With PET-OMAD-S (machine-learned potential), we obtain for In₃Ga₂N₄As [R3m] (uniaxial ε_[0001] = +2.25%, ε_⊥ = 0) a strain energy E_s of 5.318 meV per atom and a uniaxial stress σ (positive in tension) of 4.651 GPa.

With MACE-MPA-0 (machine-learned potential), we obtain for InGa3NP2As [Pmm2] (-3% biaxial strain in the (001) plane) a strain energy E_s of 11.47 meV per atom and a mean biaxial stress (tension positive) of -3.079 GPa.

Calculations on Hg₃SSe₂ [P3m1] (under uniaxial strain of -1.6% in the [11-20] direction) with DFT (PBEsol) yield a strain energy E_s of 0.808 meV per atom and a uniaxial stress σ (positive in tension) of -0.613 GPa.

Calculations on Be₂CdZn₃Te₆ [P3m1] (+4.5% [1-100]/[11-20] shear strain) with DFT-LDA yield a strain energy E_s of 4.737 meV per atom and a σ_shear of 1.302 GPa.

With DFT (PBEsol), we obtain for Hf₂GaN [P6₃/mmc] (uniaxial ε_[1-100] = +1.5%, ε_⊥ = 0) a strain energy E_s of 3.201 meV per atom and a uniaxial stress σ (positive in tension) of 4.464 GPa.

With DFT (r2SCAN), we obtain for Ga₂SSe₂ [Imm2] (under biaxial strain of +2% in the (001) plane, other dimensions fixed) a strain energy E_s of 4.896 meV per atom and a mean biaxial stress (tension positive) of 1.731 GPa.

With r2SCAN+rVV10, we obtain for orthorhombic germanium selenide (under uniaxial strain of -1% in the [010] direction) a strain energy E_s of 0.456 meV per atom and a uniaxial stress σ (positive in tension) of -0.605 GPa.

With PET-OMAD-S+D3(BJ) (machine-learned potential), we obtain for Al₃P₂Sb [P3m1] (under uniaxial strain of -2.4% in the [11-20] direction) a strain energy E_s of 3.358 meV per atom and a uniaxial stress σ (positive in tension) of -1.962 GPa.

Calculations on Sn₂ZrF₈ [C2/m] (under biaxial strain of +2.4% in the (001) plane, other dimensions fixed) with rVV10 yield a strain energy E_s of 5.940 meV per atom and a mean biaxial stress (tension positive) of 2.224 GPa.

Calculations on Cu₄ZrS₄ [I-42m] (biaxially strained by -1.6% in the (110) plane) with DFT (r2SCAN) yield a strain energy E_s of 4.471 meV per atom and a mean biaxial stress (tension positive) of -2.497 GPa.

Calculations on zinc-blende CdS [F-43m] (+2% uniaxial strain along [001]) with r2SCAN+D3(BJ) yield a strain energy E_s of 0.746 meV per atom and a uniaxial stress σ (positive in tension) of 0.540 GPa.

Calculations on AlSiCN [P3m1] (biaxially strained by -1.2% in the (0001) plane) with DFT (PBEsol) yield a strain energy E_s of 5.170 meV per atom and a mean biaxial stress (tension positive) of -6.652 GPa.

Calculations on silver tetrachloroaurate [C2/c] (biaxially strained by -2% in the (001) plane) with r2SCAN+D3(BJ) yield a strain energy E_s of 1.178 meV per atom and a mean biaxial stress (tension positive) of -0.409 GPa.

With DFT (r2SCAN), we obtain for TlHF₂ [R-3m] (under uniaxial strain of +1% in the [0001] direction) a strain energy E_s of 0.088 meV per atom and a uniaxial stress σ (positive in tension) of 0.134 GPa.

Calculations on Al₄SiGe₃P₄ [Cm] (biaxially strained by -2% in the (001) plane) with DFT (r2SCAN) yield a strain energy E_s of 10.17 meV per atom and a mean biaxial stress (tension positive) of -3.938 GPa.

Calculations on Sc₂O₂Se [P-3m1] (under uniaxial strain of -1% in the [0001] direction) with DFT (PBEsol) yield a strain energy E_s of 0.897 meV per atom and a uniaxial stress σ (positive in tension) of -1.921 GPa.

Calculations on MgZnPbSnS₄ [P2/m] (uniaxial ε_[010] = +2.4%, ε_⊥ = 0) with DFT (r2SCAN) yield a strain energy E_s of 3.674 meV per atom and a uniaxial stress σ (positive in tension) of 2.241 GPa.

Calculations on FrKI₂ [R-3m] (biaxially strained by -3% in the (0001) plane) with DFT (PBEsol) yield a strain energy E_s of 3.403 meV per atom and a mean biaxial stress (tension positive) of -0.370 GPa.

Calculations on magnesium oxide [Fm-3m] (uniaxial ε_[110] = +1.6%, ε_⊥ = 0) with DFT (PBEsol) yield a strain energy E_s of 2.424 meV per atom and a uniaxial stress σ (positive in tension) of 5.100 GPa.

Calculations on ordered In₀.₈Al₀.₂Sb [I-4m2] (+1.5% [110]/[001] shear strain) with AM05 yield a strain energy E_s of 0.652 meV per atom and a σ_shear of 0.418 GPa.

Calculations on YSc₂InN [P4/mmm] (under uniaxial strain of +0.75% in the [110] direction) with PET-OMAD-S (machine-learned potential) yield a strain energy E_s of 0.659 meV per atom and a uniaxial stress σ (positive in tension) of 1.525 GPa.

Calculations on hexagonal zinc telluride [P6₃mc] (+2.25% [0001]/[1-100] shear strain) with DFT (PBEsol) yield a strain energy E_s of 0.855 meV per atom and a σ_shear of 0.435 GPa.

Calculations on zincite (zinc oxide) (+4.5% [1-100]/[11-20] shear strain) with DFT (r2SCAN) yield a strain energy E_s of 3.030 meV per atom and a σ_shear of 1.832 GPa.

With Tersoff (force field), we obtain for SC16 gallium arsenide [Pa-3] (under uniaxial strain of +2% in the [001] direction) a strain energy E_s of 2.804 meV per atom and a uniaxial stress σ (positive in tension) of 2.201 GPa.

Calculations on Ta₂Co [I4/mcm] (biaxially strained by -2% in the (001) plane) with PET-OMAD-S (machine-learned potential) yield a strain energy E_s of 13.33 meV per atom and a mean biaxial stress (tension positive) of -7.279 GPa.

With DFT (PBEsol), we obtain for HfTi₃Si₂C₆ [P3m1] (biaxially strained by +0.75% in the (0001) plane) a strain energy E_s of 1.395 meV per atom and a mean biaxial stress (tension positive) of 2.375 GPa.

With PET-OMat-S (machine-learned potential), we obtain for gallium niobate [F-43m] (under uniaxial strain of -0.75% in the [110] direction) a strain energy E_s of 0.205 meV per atom and a uniaxial stress σ (positive in tension) of -0.355 GPa.

With DFT-LDA, we obtain for Cu₄TiTe₄ [I-42m] (under uniaxial strain of +1.5% in the [110] direction) a strain energy E_s of 1.332 meV per atom and a uniaxial stress σ (positive in tension) of 1.253 GPa.

Calculations on monoclinic yttrium oxide [C2/m] (+1.12% [100]/[010] shear strain) with PET-OMat-S (machine-learned potential) yield a strain energy E_s of 0.491 meV per atom and a σ_shear of 1.017 GPa.

Calculations on VBiO₅ [C2/c] (under biaxial strain of +1.5% in the (001) plane, other dimensions fixed) with PET-OMat-S+D3(BJ) (machine-learned potential) yield a strain energy E_s of 2.240 meV per atom and a mean biaxial stress (tension positive) of 1.434 GPa.

With SevenNet-0 (machine-learned potential), we obtain for lead diselenide [Pa-3] (biaxially strained by +2.4% in the (111) plane) a strain energy E_s of 2.176 meV per atom and a mean biaxial stress (tension positive) of 0.464 GPa.

With MACE-MPA-0 (machine-learned potential), we obtain for RbCdYBr₅Cl [P1] (under uniaxial strain of -1% in the [001] direction) a strain energy E_s of 0.093 meV per atom and a uniaxial stress σ (positive in tension) of -0.075 GPa.